First-principles data

Calculations on a (11-20) slab of CoAuSi4 (R-3m, rhombohedral) (thickness t = 3.9 Å) with PBE yield a DOS near EF (about ±0.2 eV) of 0.505 states/eV per atom.
Calculations on a (010) slab of Ba2InBi (Amm2, orthorhombic) (thickness t = 8.0 Å) with PW91 yield a DOS near EF (about ±0.2 eV) of 0.953 states/eV per atom.
With optB88-vdW, we obtain for a (001) slab of C54 titanium digermanide (Fddd, orthorhombic) (thickness t = 8.7 Å) a DOS near EF (about ±0.2 eV) of 0.923 states/eV per atom.
With r2SCAN, we obtain for CeNi2Ge2 (I4/mmm, tetragonal) a DOS near EF (about ±0.2 eV) of 1.186 states/eV per atom.
With BLYP, we obtain for a (10-11) slab of MgAl2 (P-3m1, trigonal) (thickness t = 5.1 Å) a DOS near EF (about ±0.2 eV) of 0.390 states/eV per atom.
With PBE, we obtain for a (110) slab of beta-tin (thickness t = 4.1 Å) a DOS near EF (about ±0.2 eV) of 0.560 states/eV per atom.
With vdW-DF-cx, we obtain for a nanosheet of NbWS4 (Cm, monoclinic) (1-layer slab) a DOS near EF (about ±0.2 eV) of 0.460 states/eV per atom.
With LDA, we obtain for a (010) slab of CoNiSi2 (Pmc2_1, orthorhombic) (thickness t = 17.3 Å) a DOS near EF (about ±0.2 eV) of 0.415 states/eV per atom.
With PBE, we obtain for a slab cut parallel to the (010) plane of iron ditelluride (FeTe2) (approx. thickness 9 Å, Se instead of the outermost Te) a DOS near EF (about ±0.2 eV) of 0.750 states/eV per atom, a spin polarization near the Fermi level of -25.82 % and a largest atomic spin magnetic moment of 1.285 μB.
With PBEsol, we obtain for a (001) slab of gallium (Ga) (Cmce, orthorhombic) (thickness t = 6.7 Å) (remark: doubtful) a DOS near EF (about ±0.2 eV) of 0.354 states/eV per atom.
With LDA (VWN), we obtain for a nanosheet of 1T-platinum diselenide (4-layer slab) (remark: doubtful) a DOS near EF (about ±0.2 eV) of 0.205 states/eV per atom.
Calculations on the (100) surface of LaPt2Si2 (P4/nmm) (6.5 Å film) with PBE yield a DOS near EF (about ±0.2 eV) of 0.634 states/eV per atom.
With PBEsol, we obtain for the (11-20) surface of Co2NiSi6 (P-3m1) (5.6 Å film) a DOS near EF (about ±0.2 eV) of 0.526 states/eV per atom.
With LDA, we obtain for CaC2-type LuC2 (I4/mmm) a DOS near EF (about ±0.2 eV) of 0.232 states/eV per atom and an average Fermi velocity of 10.22 10⁵ m/s.
Calculations on a (111) slab of aluminum (Al) (thickness t = 11.7 Å) with WC yield a DOS near EF (about ±0.2 eV) of 0.471 states/eV per atom.
With r2SCAN, we obtain for the (010) surface of PtNiGeSi (P21/m) (3.5 Å film) a DOS near EF (about ±0.2 eV) of 0.329 states/eV per atom.